DFT results

| Formula | Symmetry | System | Functional | E_surf [J/m^2] |
|---|---|---|---|---|
| Zn2AlO2N | Cmc21 | (310) surface, ending in ZnO over ZnAlON | r²SCAN | 1.6 |
| AgInAl4Te8 | C2 | (100) surface, ending in Te (out of AlTe2) over AlTe (out of AlTe2) and Te | r2SCAN+rVV10 | 0.5 |
| intermetallic Cr5Al8 | R3m | (11-20) face, terminated by Al over Cr2Al3 | r²SCAN | 1.4 |
| Lu2O3 | Ia-3 | (111) surface, ending in 3 O over 3 O and 3 O | r²SCAN | 1.2 |